DFT results

4H-SiC, nitrogen substitutional on carbon next to a missing silicon atom (NC–VSi), 4H polytype, charge -2, spin 1/2, on the hexagonal site of C and the quasi-cubic site of Si, about C1 symmetry, nucleus: C with 4 Si at 1.88 to 1.90 Å, 2.92 Å from the atom with the most spin
functional: r2SCAN on HSE06 geometries
remark: in a test radical the isotropic part was over 25% off the all-electron value
¹³C isotropic hyperfine parameter a_iso: 20.2 MHz
b(¹³C) (where A∥ = a + 2b): 4.19 MHz

the gas-phase dissociation InMe2(O2CH)⁺ → InMe2 + O2CH⁺ (rearranged)
functional: ωB97M-V//ωB97X-D3(BJ)
remark: not checked against measurements
D(0 K): 3.31 eV

splitting of chemisorbed SiClI3 into adsorbed SiClI2 and an iodine adatom on Si-terminated C54-type TiSi2(111)
functional: rev-vdW-DF2
remark: not checked against measurements
reaction energy E_rxn, non-interacting separate adsorbates: -1.23 eV

free pair of neutral manganese and cesium atoms, lowest electronic state found, the interaction energy over the bare nuclei's repulsion
functional: scalar-relativistic r2SCAN
remark: not checked against measurements
screening function at an interatomic distance of 1.3 Å: 0.00308
screening function at an interatomic distance of 1.4 Å: 0.00223
screening function at an interatomic distance of 1.5 Å: 0.00161
screening function at an interatomic distance of 1.6 Å: 0.00116
screening function at an interatomic distance of 1.8 Å: 0.000640
screening function at an interatomic distance of 2 Å: 0.000356

Si(NH2)2F-NHSiH3 + NH4⁺/HF2⁻ reaction in water (Si–N cleavage, silicon nitride cluster model), 3 further explicit waters, etchant at 1 mol/L, its parts already together, associative path
functional: LC-ωPBE-D3(BJ)/SMD//B3LYP-D4
remark: this method missed its lab check
relative Gibbs energy of the pre-reactive complex (25 °C, separated reactants as zero): 23.1 kJ mol⁻¹
G(TS1) − G(separated reactants) for Si–F formation at 25 °C: 35.3 kJ mol⁻¹
relative free energy ΔG of the adduct IM1 at 25 °C (separated reactants taken as zero): -24.9 kJ mol⁻¹
Gibbs free energy change from the isolated reactants to the second transition state (hydrogen transfer) at 25 °C: -13.9 kJ mol⁻¹
Gibbs energy ΔG of the 2nd intermediate (addition complex) relative to the infinitely separated reactants at 25 °C: -21.6 kJ mol⁻¹
Gibbs free energy of TS3 (Si-F bond formation) relative to the separated reactants at 25 °C: -11.6 kJ mol⁻¹

(101)-oriented α-cristobalite SiO2 with 4.9 single surface silanol groups per square nanometer, etch step (*O)3SiCl + HF(g) + H2O(g) → (*O)2SiClF + *OH + H2O(g) (HF breaking the Si-O back bond, with H2O as the proton's relay), 1.63 nm² cell
functional: RPBE//r2SCAN+rVV10
remark: r2SCAN+rVV10 missed its lab check on barriers; a better way to the gas may need less; a higher saddle may lie on the way; a lower path may exist
max(E_later − E_earlier) over all pairs of states on the reaction pathway, desorption included: 1.98 eV

amorphous indium gallium zinc oxide with an atomic ratio of In:Ga:Zn = 2:1:3, O atom (bonded to 1 Ga and 3 Zn at 1.86 to 2.08 Å), defect-free, quenched sample 1
functional: DFT (r2SCAN)
remark: such values missed their lab check; a learned potential made the glass
¹⁷O quadrupolar coupling constant C_Q: 2.52 MHz
quadrupolar asymmetry: 0.34

aqueous [Pb(NH3)(OH)(H2O)2]⁺, distorted seesaw, singlet
functional: ωB97M-V/SMD//B3LYP-D4 with no outer waters
Wiberg bond order of the Pb–NH3 bond: 0.39
Pb–OH Wiberg bond index: 0.59
Pb–O(water) Wiberg bond order: 0.18

c-Si, gold substitutional next to an interstitial oxygen atom (Au_Si–O_i), charge -1
functional: DFT (r2SCAN)
remark: such values missed their lab check; one k-point can split like atoms by about 0.3 eV; the frozen core may make Si's shifts 10 to 20% too large
Si 2p XPS binding energy shift from the pristine host (initial-state approximation, one atom 1.4 Å away from the defect center): 0.48 eV
ΔEB(Si 2p) relative to the perfect crystal (initial state, mean of 2 atoms 2.8 Å from the defect centre): -0.83 eV
Si 2p XPS binding energy shift from the pristine host (initial-state approximation, one atom 2.9 Å away from the defect center): 0.20 eV
ΔEB(Si 2p) relative to the perfect crystal (initial state, mean of 2 atoms 3.3 Å from the defect centre): -0.39 eV
Si 2p XPS binding energy shift from the pristine host (initial-state approximation, one atom 3.4 Å away from the defect center): -0.13 eV
ΔEB(Si 2p) relative to the perfect crystal (initial state, mean of 2 atoms 3.8 Å from the defect centre): -0.41 eV

individual Sn atom on a free-standing 1H-MoS2 membrane with a single-atom Mo vacancy
functional: HSE06+rVV10 on r2SCAN+rVV10 geometries
remark: not checked against measurements; a trap on the path costs more to leave; leaving the opening costs more
penetration barrier through the sheet from the landing site: 0.51 eV

polar dissociation of an isolated Ru(OH)2 molecule to Ru(OH)⁺ and OH⁻ by electron impact
functional: PBE0-D3(BJ)//ωB97X-D3(BJ)
remark: not checked against measurements
thermochemical threshold at 0 K: 9.99 eV

shorted thin-film capacitor of wurtzite-structured Al0.67Sc0.33N(0001) with N-terminated HfN(111) as top and bottom electrodes, 8 cation planes thick, ordered alloy with zigzag chains of the rarer cation, rock-salt HfN strained to fit the film, abrupt single-domain model, planes counted from the interface that the polarization points away from
functional: r2SCAN+rVV10
remark: not checked against measurements; an electrode reconstructed
layer-projected DOS at the Fermi energy, cation layer 1: 2.3e-05 per eV per cation
layer-projected DOS at the Fermi energy, cation layer 2: 2.3e-06 per eV per cation
layer-projected DOS at the Fermi energy, cation layer 3: 5.4e-07 per eV per cation
layer-projected DOS at the Fermi energy, cation layer 4: 6.9e-07 per eV per cation
layer-projected DOS at the Fermi energy, cation layer 5: 3.7e-06 per eV per cation
layer-projected DOS at the Fermi energy, cation layer 6: 2.3e-05 per eV per cation